Bi2Sb2Se5Te (space group P2/m, no. 10) by r2SCAN+rVV10 => volume 29 Å³ per atom
Ta3Au4N2 (space group P63/mmc) by DFT-r2SCAN => volume 15 Å³ per atom
Hf2ZrSi2Se (space group Pmmn) by DFT-r2SCAN => volume 18 Å³ per atom
CsGa2Pt (space group R-3m, no. 166) by DFT-r2SCAN => volume 28 Å³ per atom